Computed values

According to rev-vdW-DF2 on r2SCAN+rVV10 geometries, one W atom adsorbed on 2% biaxially tensile-strained free-standing monolayer h-BN with a single B vacancy (remark: not checked against measurements; assumes that the spin changes freely; leaving the opening costs more) has a barrier to pass through the sheet from where it lands of 0.91 eV.
According to r2SCAN, β-Ga2O3 (C2/m) with Mo on 2.5% of the Ga sites (9.5×10²⁰ cm⁻³) (periodic array of neutral dopants, site beside 6 O, at the undoped r2SCAN lattice, no spin-orbit coupling) (remark: not checked against measurements) has a calculated mean energy of the second-lowest majority-spin Mo d level in the gap (above the valence band edge) of 2.66 eV, a calculated bottom of the second-lowest majority-spin Mo d level in the gap (above the valence band edge) of 2.62 eV, a calculated top of the second-lowest majority-spin Mo d level in the gap (above the valence band edge) of 2.70 eV, a filling of the second-lowest majority-spin Mo d level in the gap of 100 % and a share on Mo of the second-lowest majority-spin Mo d level in the gap of 79 %.
At the r2SCAN + Boltzmann transport level, PdBi [P6_3/mmc] (remark: this method missed its lab check) shows a phonon-limited resistivity at 373 K (along a) of 13.2 μΩ cm, a phonon-limited resistivity at 373 K (along c) of 17.0 μΩ cm and a phonon-limited resistivity at 373 K (averaged over directions) of 14.3 μΩ cm.
According to HSE06, an interstitial chlorine atom in MgO (magnesium oxide) (remark: a lower state may be missing; the guest may have taken a host atom's site; a charge may not be stable; a further charge may be stable; this method missed its lab check) has a highest stable charge of 1 e.